First-principles data

monoclinic ZrO2 (P21/c), Cr on Zr's site, charge +1, spin 1/2, about C1 symmetry, nucleus: Zr with 7 O at 2.03 to 2.30 Å, 3.13 Å from the atom with the most spin; PBEsol on HSE06 geometries (remark: not checked against measurements); quadrupole coupling eQVzz/h of ⁹¹Zr -22.6 MHz